First-principles data

hydroxylated anatase TiO2 (001) facet with 4.7 singly coordinated OH groups per nm², surface Ti atom (bonded to 5 O, and to O of the adsorbate; 1.5 Å below the adsorbate-free surface's top heavy atom) beside the adsorbed product of the step O-Ti(OtBu)3* + H2O → O-Ti(OH)(OtBu)2* + tBuOH (earlier: Ti(OtBu)4 binds at O-H and loses OtBu as tBuOH), adsorbed at a surface density of 0.78 × 10¹⁴ per cm²; PBEsol ΔSCF on r2SCAN+rVV10 geometries (remark: its lab check passed, but had no case like this; the real surface's full reconstruction is left out; the product may have lower forms; less sure for a transition metal in a compound); core-level Ti 2p3/2 binding-energy shift (relative to the substrate's own line) -0.09 eV